r2SCAN+rVV10 predicts that the reaction Sc-O + H2O → Sc-OH + H-O of one molecule with one Sc-O bond in Sc2O3 in the amorphous state (single representative site, r(Sc–O) = 2.14 Å, 6 O on the attacked Sc, 4 Sc on the leaving O, angles to the bond 97°/98°/118°) (remark: a learned potential made the glass; other bonds change too; rough, as the saddle's unstable mode wasn't resolved; the attacked bond doesn't fully break) has a ZPE correction to the barrier measured from the separated reactants (free gas and empty glass) of 0.05 eV.

a collision-limit estimate on CCSD(T)//PBE0-D3(BJ) gives the gas-phase reaction ZnEtCl → ZnEt + Cl (remark: not checked against measurements) an upper bound on log10(k∞/s⁻¹) at 200 °C of -33.4, an upper bound on log10(k∞/s⁻¹) at 300 °C of -24.6 and an upper bound on log10(k∞/s⁻¹) at 400 °C of -18.4.

PBE0-D3(BJ)//ωB97X-D3(BJ) predicts that the unimolecular decomposition of ReOF(g) to ReO(g) and F(g) (remark: not checked against measurements; a ground state's spin is unsure; lacks the spin-orbit correction) has a D_0 of 5.87 eV.

r2SCAN+rVV10 gives a Pbcn-phase HfO2 supercell with 3.12 La and 3.12 Gd substituents per 100 cation sites and 1.56 charge-compensating vacancies per 100 O sites (no applied stress, one SQS realization with cell contents Hf30LaGdO63) (remark: not checked against measurements) a relative energy (polar Pca2_1 phase = 0) of 77.6 meV per formula unit.

B2GP-PLYP-D3(BJ)//ωB97X-D3(BJ) gives the gas-phase electron-impact dissociative ionization CFBr2I + e⁻ → Br⁺ + CFBrI + 2e⁻ (remark: this method's mean absolute error is over its lab check's limit) a 0 K thermochemical threshold energy of 14.11 eV.

PBEsol ΔSCF on r2SCAN+rVV10 geometries gives a surface Ni atom (bonded to 5 Si, and to Al of the adsorbate; 0.1 Å below the adsorbate-free surface's top heavy atom) beside reacted AlMe2Cl (split into CH3AlCl (on Ni and Si) and CH3 (on Si)) on bare NiSi(010), in the setting Pnma, whose b is the shortest axis (coverage 0.89 per nm²) (remark: its lab check passed, but had no case like this; the thin slab distorts; the surface is metastable, as it has a lower form; its calibration, in a metal, may not carry over; other products may be lower) an EB(Ni 2p3/2) (EF = 0, calibrated to one experimental line) of 853.24 eV.

HSE06 on r2SCAN+rVV10 geometries gives monoclinic (P21/c) HfO2 with Nd on 6.25% of the cation sites and compensating vacancies on 1.56% of the O sites (stress-free, one quasi-random Hf30Nd2O63 cell) (remark: not checked against measurements; 4f levels left out) a calculated band gap Eg (counting any defect levels) of 5.0 eV.

DFT (r2SCAN) gives Ti-doped InGaZnO4 (R3m, 25% of In sites substituted, 3.1×10²¹ cm⁻³) (crystal with separate Ga and Zn layers, neutral dopants in a periodic supercell, undoped r2SCAN lattice parameters, without SOC) (remark: not checked against measurements; dopant states pin the Fermi level, so the carrier count is an estimate) a total spin moment per impurity of 0.80 μ_B, an on-site magnetic moment of titanium of 0.71 μ_B and a spin magnetic moment on the atoms coordinating Ti of -0.04 μ_B.

one-shot HSE06 on r2SCAN+rVV10 orbitals and geometries gives a polar o-phase (Pca21) ZrO2 (011) film with 8 layers of metal ions and vacuum on both sides (P along c, adsorption of 2 OH⁻ on the P+ surface and 2 H⁺ on the P− surface per 38 Å²) (remark: not checked against measurements; sensitive to the arrangement of H; the k-mesh can miss a band edge) an ionisation energy of the positively polarised face of 6.55 eV, an ionization potential (IP) of the negative polar face of 5.99 eV, an electron affinity (EA) on the face with positive polarisation charge of 1.63 eV, an E_vac − E_CBM at the negative polar face of 1.07 eV and a calculated band gap Eg (counting any surface states) of 4.9 eV.

DFT (r2SCAN) gives an O atom (bonded to 2 Ga and 1 Zn; 2.91 Å from the defect) at interstitial H (charge -1; as H on metal; nearest metals Ga at 1.6 Å, Ga at 2.6 Å, In at 2.7 Å, Zn at 2.9 Å and Ga at 3.0 Å) in amorphous InGaZnO4 (remark: not checked against measurements; a learned potential made the glass; usually not the lowest form at this charge; without the cell's charged background, about 0.2 eV higher per unit of positive charge; with the core hole its sign may differ) an initial-state O 1s core-level binding energy shift relative to the O average in the defect-free film of -0.22 eV and an initial-state O 1s core-level binding energy shift relative to the same atom in the defect-free structure of -0.20 eV.

r2SCAN+rVV10 gives a single Cu adatom at an Sn-substituted A-type step of Cu(111), with every second edge atom replaced by Sn (remark: this method missed its lab check on metal adatoms; the added element's arrangement is assumed; one such structure, met by chance) a ΔE_ads relative to the free atom, after incorporation into or rearrangement of the surface of -3.922 eV.

one-shot HSE06 on r2SCAN+rVV10 orbitals and geometries gives a polar o-phase (Pca21) Hf0.5Zr0.5O2 (100) film with 4 layers of metal ions and vacuum on both sides (pristine surfaces, after in-plane lattice relaxation, polar axis [001], Hf and Zr occupying alternate planes, areas and face polarity assigned from the unrelaxed cut) (remark: not checked against measurements; the film left that phase as it relaxed, and what it became depends on the search; the k-mesh can miss a band edge) an ionisation energy of the positively polarised face of 9.26 eV, an ionization potential (IP) of the negative polar face of 9.25 eV, an electron affinity (EA) on the face with positive polarisation charge of 3.40 eV, an E_vac − E_CBM at the negative polar face of 3.39 eV and a calculated band gap Eg (counting any surface states) of 5.9 eV.

DFT (r2SCAN) predicts that an O vacancy with 2 Y occupying the place of 2 neighboring Hf in the interfacial region of amorphous HfO2 on amorphous InGaZnO4 (0.0 Å into the a-HfO2 from interface 1) (remark: one site in one model; one charge is only metastable; a nearby site is lower; a lower state of another sort isn't counted; includes a wider rearrangement of the stack; the same calculation in HSE06 missed its lab check) has a trap energy ET − EV for the 0/-1 transition, with respect to the a-InGaZnO4 valence band of 3.70 eV and a trap energy ET − EV for the 0/-2 transition, with respect to the a-InGaZnO4 valence band of 2.73 eV.

r2SCAN+rVV10 predicts that the reaction H(g) + CH3* → CH2* + H2(g) (abstraction by a radical) at a surface C atom on otherwise H-covered diamond(001)-2×1 (H on an adjacent C, 1.01 nm² surface cell) (remark: this method missed its lab check on barriers) has a transition-state energy relative to the adsorbed state of 0.20 eV, a saddle-point energy relative to the separated reactants of 0.11 eV, an Ea,rev (from adsorbed products) of 0.51 eV and an effective energy barrier including the desorption step (largest climb from any state to any later state) of 0.20 eV.

HSE06//r2SCAN+rVV10 predicts that Si0.5Ge0.5(100), with OH on each dimer's Si and H on its Ge, on alternate sides of the row, after replacing 0.8 OH per nm² by F (simulation cell with a 1.23 nm² cross-section parallel to the surface) (remark: one random arrangement of the alloy; r2SCAN+rVV10 missed its lab check on level shifts) has a valence band maximum of the slab's upper half relative to vacuum of -5.15 eV and a lowest unoccupied eigenvalue of the upper half of the slab, aligned to the vacuum level of -3.44 eV.

r2SCAN-D4//ωB97X-D3(BJ) predicts that an intermediate of the gas-phase ligand exchange Al(N(CH3)2)3 + AlH3 → AlH(N(CH3)2)2 + AlH2(N(CH3)2) (singlet, with both the old and the new bonds) (remark: not checked against measurements) has a H_rel (298 K, separated reactants as zero) of -177.8 kJ mol⁻¹.

r2SCAN+rVV10 gives t-ZrO2:Sm (P42/nmc) with 6.25% Sm on the cation sublattice and 1.56% charge-compensating V_O on the O sublattice (no applied stress, one SQS realization with cell contents Zr30Sm2O63) an average dynamical charge of Sm, Born (transverse) of 4.11 e, an average dynamical charge of Zr, Born (transverse) of 5.43 e and an average dynamical charge of O, Born (transverse) of -2.72 e.

ωB97X-D3(BJ) predicts that gaseous SbOBr3⁺ (doublet, cation of: tribromooxoantimony) has a ZPE correction of 0.132 eV, a lowest harmonic frequency of 56 cm^-1 and a highest harmonic frequency of 679 cm^-1.

RPBE gives an Si2=N• dangling bond near the Si3N4/polar GaN interfaces (2.4 Å into the amorphous Si3N4 from interface 2, the N face, (000-1), of GaN against Si3N4, total charge 0, reaction: N-H + H′2 → N-H′ + HH′) (remark: one path at one site in one model; an end point may not be fully relaxed; more than one step, with one saddle converged; not checked against measurements) a backward barrier of 1.10 eV.

DFT (PBEsol) predicts that polar orthorhombic (Pca21) ZrO2 with Co on 9.38% of the cation sites and compensating vacancies on 4.69% of the O sites (stress-free, one quasi-random Zr29Co3O61 cell, single domain, axis 1 the long one and 3 along the polarization as counted from fluorite) (remark: not checked against measurements; the gap is narrow, which makes responses unsure) has an elastic stiffness constant C44 of 60 GPa, an elastic stiffness constant C55 of 66 GPa and an elastic stiffness constant C66 of 85 GPa.

r2SCAN ΔSCF on r2SCAN+rVV10 geometries predicts that a Cl atom (bonded to Hf of the surface) of reacted MoO2Cl2 (split into ClMoO2 (on Hf and O) and Cl (on Hf)) on clean monoclinic HfO2(001) surface (at a coverage of 0.95/nm²) (remark: not checked against measurements; the surface is metastable, as it has a lower form; other products may be lower) has a Cl 2p3/2 binding energy shift relative to Cl bonded to Mo in gas-phase MoO2Cl2 of -3.01 eV, a Cl 2p3/2 binding-energy shift excluding final-state relaxation, relative to Cl bound to Mo in gaseous MoO2Cl2 of -1.92 eV and a final-state effect on the Cl 2p3/2 core-electron binding energy shift from Cl bonded to Mo in gaseous MoO2Cl2 of -1.09 eV.

DFT (r2SCAN) predicts that D022 HfGa3 (I4/mmm) (r2SCAN structure) has a resistivity–mean free path product for transport along a, constant-λ approximation of 14.5 ×10⁻¹⁶ Ω m², a ρλ along the c axis at constant λ of 16.3 ×10⁻¹⁶ Ω m² and a ρ0λ from the directionally averaged conductivity in the constant-mean-free-path approximation of 15.0 ×10⁻¹⁶ Ω m².

r2SCAN-D4//PBE0-D3(BJ) predicts that the gas-phase reaction SiH3(NEt2) + H2O → SiH3(OH) + HNEt2 (remark: not checked against measurements) has a reaction enthalpy ΔHr at T = 298 K of -44.7 kJ mol⁻¹.

LAK gives PtSc2 (Pnma) (DFT-r2SCAN optimised structure, b0 < a0 < c0) an average Fermi velocity of 2.05 ×10⁵ m/s.

harmonic transition-state theory on r2SCAN+rVV10//rev-vdW-DF2 predicts that Hf–ligand bond cleavage in Hf(N(CH3)2)2* yielding Hf(N(CH3)2)* and N(CH3)2* on the Hf/N-terminated HfN(100) slab (remark: the same calculation in rev-vdW-DF2 missed its lab check on barriers; the program warned about an electronic state) has a log10(k1/s⁻¹), forward step, T = 200 °C of -3.8, a log10(k1/s⁻¹), forward step, T = 300 °C of -0.9, a log10(k1/s⁻¹), forward step, T = 400 °C of 1.1 and a log10 kb (s⁻¹ per site, unit coverages) at 300 °C of 7.9.

ωB97M-V/SMD//B3LYP-D4 predicts that Si-N bond breaking by aqueous NH4⁺/HF2⁻ etchant in the Si nitride model cluster Si(OH)3-N(SiH3)2 (3 additional explicit water molecules, 1 M preassociated etchant, associative pathway) (remark: this method missed its lab check) has a product complex (PC) electronic energy relative to infinitely separated reactants of -81.7 kJ mol⁻¹.

DFT (r2SCAN) predicts that θ-CuAl2 (112)[1-10] STGB containing Mn substituted for Al (1.21 solute atoms/nm²) (remark: not checked against measurements; may include another fault beside the boundary; a lower structure may exist) has a segregation energy relative to the equivalent site in bulk CuAl2 (negative if bound), most stable site of -0.46 eV.

RPBE+D4 gives interstitial O at the coincidence interface of C54 TiSi2(001) with two sheets of graphene (one solute atom per 0.59 nm², matched at 1:4 surface cells, rotated by 0.1°, graphene strained by -2.8% and -3.4%, with a the shortest axis and c the longest) (remark: the same calculation in r2SCAN missed its lab check; an idealized interface, with no sites tried inside the graphene) a Rice-Wang work-of-separation change ΔW_sep per segregated atom ending up on the exposed graphene (positive if strengthening) of 4.61 eV.

DFT (r2SCAN) gives indium phosphide (F-43m) (compressed along the [110] axis, cell otherwise free to relax) (remark: past the first instability in r2SCAN) a strain energy at 21% compressive strain of 446.5 meV per atom and a strain energy at 22% compressive strain of 478.5 meV per atom.

vdW-DF2 predicts that atomic S adsorbed on bare Rh(111) (coverage 1.01 per nm²) has a closest bonding distance of adsorbate S to surface Rh of 2.31 Å.

PBE0-D3(BJ) gives the gas-phase reaction AlMe2(SiH3) → AlMe2 + SiH3 a d(Al-Si) to the leaving ligand in the reactant of 2.464 Å, a total Wiberg-Mayer bond order to the leaving ligand of 0.93, an inverse compliance constant of the breaking bond of 127 N/m, a Bader fragment charge of the leaving ligand before dissociation of -0.68 e and a bond snapping energy (electronic, unrelaxed fragments) of 297 kJ mol⁻¹.

LAK on r2SCAN geometries gives an In atom (neighbours O at 2.12, 2.14, 2.16 and 2.20 Å; nearest metal Zn at 2.88 Å; 2.07 Å from the defect) with the most spin in its sphere at an O vacancy (charge +1; the missing O was bonded to 1 In and 2 Zn; nearest metals Zn at 1.8 Å, In at 2.1 Å, Zn at 2.5 Å, In at 3.5 Å and In at 3.5 Å) in indium zinc oxide (amorphous, 2 In per 1 Zn) (remark: a learned potential made the glass; this form is never the stable one in HSE06) a s-channel spin population in the atom's projector augmented-wave sphere of 0.080 electrons, a p component of the local spin magnetization in the PAW sphere of 0.093 electrons and a d-projected spin population within the atomic PAW sphere of 0.007 electrons.